Task: estimate the r²SCAN result for ZrO2 (polar orthorhombic, No. 29) doped with Sr and Ta on 6.25% and 12.5% of the cation sites respectively (stress-free, one quasi-random Zr26Ta4Sr2O64 cell, uniform polarization reversal with oxygen crossing the cation planes, through Pbcm) (remark: not checked against measurements).
Answer: polarisation switching barrier 146.1 meV per formula unit, reaction energy of polarization switching, E_final − E_initial, without dopant rearrangement 2.3 meV per formula unit and half of the polarisation reversal 2P_s along the c-axis 74.8 μC cm⁻²

Task: estimate the r2SCAN+rVV10 result for Ba/Ta co-doped tetragonal HfO2 (P42/nmc) with 6.25% Ba and 12.5% Ta on the cation sites (stress-free, one quasi-random Hf26Ta4Ba2O64 cell) (remark: this method missed its lab check; the tetragonal cell is distorted, and is tetragonal only on average).
Answer: one third of the trace of the static dielectric tensor at fixed strain 31.2, minimum principal static dielectric constant (clamped, constant strain) 25.1, intermediate principal static dielectric constant at constant strain 32.9 and largest principal static dielectric constant at fixed strain 35.5

Task: estimate the RPBE//rev-vdW-DF2 result for the decomposition of adsorbed N(CH3)2 to adsorbed CH3NCH2 and adsorbed H on aluminum-terminated θ-CuAl2(001) with 13.7 preadsorbed oxygen atoms per square nanometer (1.46 nm² cell) (remark: the layer has a lower arrangement that the search missed; the barrier may be too high, as the path starts above the reactants' lowest state; the surface itself rearranges; counts from the reactant's rearranged layer; the top may be too high, as its layer is in a higher form than the reactant's; may include a further rebuilding of the surface).
Answer: change in transition-state energy from the clean surface, with both energies relative to the gas 0.39 eV

Q: What does DD-RSH-CAM give for Ca on C's site in Si2CN4 [Aea2] (remark: this charge state isn't settled)?
A: The shortest Ca–N bond length, q = +2 is 2.49 Å, the calcium displacement from the lattice site in the +2 charge state is 2.14 Å, the shortest Ca–N bond length, q = -1 is 2.22 Å, the calcium displacement from the lattice site in the -1 charge state is 1.89 Å, the shortest Ca–N bond length, q = -2 is 2.06 Å and the calcium displacement from the lattice site in the -2 charge state is 1.76 Å.

Q: What does CCSD(T)//ωB97X-D3(BJ) give for the gas-phase dissociative ionization e⁻ + SnCl2(OMe2) → SnCl(OMe2) + Cl⁺ + 2 e⁻ (remark: not checked against measurements)?
A: The 0 K thermochemical threshold energy is 17.01 eV.

Q: What does LAK on r2SCAN geometries give for an O atom (bonded to 4 In; 3.91 Å from the defect) at interstitial H (charge -1; as H on metal; nearest metals In at 1.8 Å, In at 2.2 Å, In at 2.8 Å, Ga at 3.6 Å and In at 3.6 Å) in amorphous In-Ga-Zn oxide (In:Ga:Zn = 3:1:1) (remark: such values missed their lab check; a learned potential made the glass; the structure isn't a minimum in HSE06; usually not the lowest form at this charge; includes a lasting rearrangement of the glass)?
A: The ¹⁷O QCC (C_Q) is 2.97 MHz.

Task: estimate the DFT-LDA result for monoclinic (P21/c) Hf0.5Zr0.5O2 with Ba on 3.12% of the cation sites and compensating vacancies on 1.56% of the O sites (clamped to the polar phase's (001) plane at -3% biaxial strain, in its own lowest orientation, one quasi-random Zr16Hf15BaO63 cell) (remark: not checked against measurements).
Answer: longest cell edge in the pseudocubic setting 5.356 Å

Task: estimate the LC-ωPBE-D3(BJ)/SMD//B3LYP-D4 with no outer waters and a literature proton hydration energy result for the aqueous half-reaction [WOF2(OH)2]⁻ + H2O + e⁻ ⇌ [WF2(OH)4]²⁻ (remark: the same calculation in ωB97M-V/SMD missed its lab check; the method's mean absolute error on like measurements is 0.44 V).
Answer: E°_red (vs. SHE) -1.68 V